{"formula": "rutile GeO₂", "case": "Ga_{Ge}–Ga_{Ge}, charge 0, spin 1, about Cs symmetry, nucleus: Ge with 6 O at 1.82 to 1.93 Å, 1.93 Å from the atom with the most spin", "xc": "PBEsol on HSE06 geometries", "remark": "not a gapped ground state in this method", "quadrupole coupling eQVzz/h of ⁷³Ge [MHz]": 17.4, "net spin on the atom (in its Voronoi cell) [electrons]": -0.007}